Ba6Si2OS (space group P21/c) by r2SCAN+rVV10 → E_f -1.30 eV atom⁻¹